When Al2 Ga1 In3 N6 (space group P31m, trigonal) is calculated with DFT (r2SCAN), the m_h* (harmonic average over directions) is 0.427 mₑ, the Voigt–Reuss–Hill shear modulus is 78.86 GPa, the E_Hill is 204.1 GPa, the Γ-point frequency of the computational cell's topmost phonon branch is 716.3 cm^-1, the mixing energy relative to InGaN2 and InAlN2 in the P3m1 structure is -1.422 meV atom⁻¹ and the Poisson's ratio ν_H in the Hill approximation is 0.294.
We ran DFT (r2SCAN) on CaTiO3 (space group R-3) (remark: doubtful) and found that its m_h* (harmonic average over directions) is 2.091 mₑ.
We ran rev-vdW-DF2 on a 2D slab of ordered MoS1.5Se0.5 (space group P2_1/m, monoclinic) (thickness of 2 layers) and found that its m_h* (harmonic average over directions) is 1.462 mₑ.
When a 2D slab of Pt1 S2 Se2 Sn1 (space group C2/m, monoclinic) (1L) is calculated with r2SCAN+rVV10+SOC, the m_h* (harmonic average over directions) is 0.397 mₑ.